{"formula": "ZrNb₂Mo₂", "case": "(001)-oriented film, approximately 9 Å thick, indexed in the ordered unit cell, with W on the outermost Mo sites", "xc": "DFT (LDA)", "density of states within about 0.2 eV of the Fermi level [states/eV per atom]": 1.138}
{"formula": "Rh3P2", "sg": "C222", "case": "Bi substituting for P, 1 in 12", "xc": "HISS", "density of states within about 0.4 eV of the Fermi level [states/eV per atom]": 0.245}
{"formula": "VCo₃", "sg": "Pm3̄m", "case": "As incorporated on the Co sublattice, on 1 of 24 sublattice sites", "xc": "DFT-HSE06", "density of states within about 0.4 eV of the Fermi level [states/eV per atom]": 0.393}
{"formula": "Hf₃Te", "sg": "I4̄", "case": "(110) slab, 7.9-Å-thick slab", "xc": "DFT-PBEsol", "computed band gap [eV]": 0.0}
{"formula": "ZrTaC₂", "sg": "P3m1", "xc": "DFT-HSE06", "density of states within about 0.4 eV of the Fermi level [states/eV per atom]": 0.206}
{"formula": "ordered Cd₀.₈Hg₀.₂S", "sg": "Imm2", "xc": "DFT (LDA)", "computed smallest direct gap [eV]": 0.460}
{"formula": "Fe₆Co", "case": "(112̄0)-oriented film, ≈10-Å-thick layer, film plane {321} in the underlying cubic frame, outermost Fe exchanged for Ru", "xc": "DFT-PBEsol", "work function [eV]": 4.8}
{"formula": "MnNi₅", "sg": "P6̄2m", "xc": "DFT-r2SCAN", "formation energy [eV/atom]": -0.1}